Ti6Ir7Al16 (space group Fm-3m) | LDA (remark: doubtful: it includes the strain energy of another functional's geometry) | formation enthalpy -0.75 eV/atom
La4 Po1 Te3 (space group Pm-3m, #221) | PBEsol | formation enthalpy -1.51 eV/atom
Au4 Bi4 O4 S1 Se3 (space group Imm2, #44) | r2SCAN | formation enthalpy -0.68 eV/atom
ordered MoS₀.₅Se₁.₅ (space group Pmn2₁, #31) | HSE06 (remark: doubtful: it includes the strain energy of another functional's geometry) | formation enthalpy -0.79 eV/atom
1T-TiSSe (space group P3m1), sheet, 1 layer | rev-vdW-DF2 | formation enthalpy -1.24 eV/atom
Ca1 Pt2 Sc1 Ti1 (space group I-4m2, #119) | r²SCAN+SOC | formation enthalpy -0.96 eV/atom
ordered CdSe₀.₁₂₅S₀.₁₂₅Te₀.₇₅ (space group Pm, #6) | PBEsol+D3(BJ) (remark: doubtful: it includes the strain energy of another functional's geometry) | formation enthalpy -0.22 eV/atom
ordered LaZnSi₀.₂₅Ge₀.₇₅ (space group Imm2, #44) | PBEsol | formation enthalpy -0.70 eV/atom
RhCoPt2 (space group R-3m) | BEEF-vdW (remark: doubtful: it includes the strain energy of another functional's geometry) | formation enthalpy 0.03 eV/atom
VPt4Pd2 (space group C2/m) | HSE06 (remark: doubtful: it includes the strain energy of another functional's geometry) | formation enthalpy -0.30 eV/atom
Pb6 Se5 Te1 (space group C2/m, #12) | PBEsol | formation enthalpy -0.50 eV/atom
Sc3SiSe (space group P21/m) | r²SCAN+rVV10 (remark: doubtful: it includes the strain energy of another functional's geometry) | formation enthalpy -1.08 eV/atom
Rh2 W1 (space group Pnma, #62) | SOGGA (remark: doubtful: it includes the strain energy of another functional's geometry) | formation enthalpy -0.28 eV/atom
ordered In₀.₂₅Ga₀.₇₅Se (space group Cm, #8) | r²SCAN+D4 (remark: doubtful: it includes the strain energy of another functional's geometry) | formation enthalpy -0.66 eV/atom
V3Fe2 (space group P4/mmm) | SevenNet-0 (machine-learned potential) | formation enthalpy -0.17 eV/atom
Ag5 Ir1 Sc6 (space group Cmmm, #65) | r²SCAN+D3(BJ)+SOC (remark: doubtful: it includes the strain energy of another functional's geometry) | formation enthalpy -0.45 eV/atom
SrAgBi (space group P63mc) | r2SCAN (remark: doubtful: it includes the strain energy of another functional's geometry) | formation enthalpy -0.70 eV/atom
P1 S2 Se1 Zn1 (space group C2/m, #12) | rVV10 | formation enthalpy -0.42 eV/atom
β-beryllium nitride | PET-OMat-S (machine-learned potential) | formation enthalpy -1.10 eV/atom [experiment: formation enthalpy -571.1 kJ/mol (hexagonal, 298.15 K)]
Co1 Ni1 Zr4 (space group Cmme, #67) | MACE-MPA-0 (machine-learned potential) | formation enthalpy -0.29 eV/atom
monoclinic indium vanadate (space group C2/m, #12) | r²SCAN+D3(BJ)-ATM | formation enthalpy -2.26 eV/atom
Ag5 In3 (space group Amm2, #38) | PET-OMat-S (machine-learned potential) | formation enthalpy -0.03 eV/atom
La2FeCoO6 (space group R-3) | AM05 (remark: doubtful: it includes the strain energy of another functional's geometry) | formation enthalpy -2.39 eV/atom
ordered W₀.₅Mo₀.₅S₀.₅Se₁.₅ (space group P2₁/m, #11) | r²SCAN+D3(BJ)-ATM | formation enthalpy -0.77 eV/atom